Within MACE-MPA-0 (machine-learned potential), monoclinic intermetallic Au3CuSn4 [C2/m] is found to have a formation energy of -0.15 eV/atom.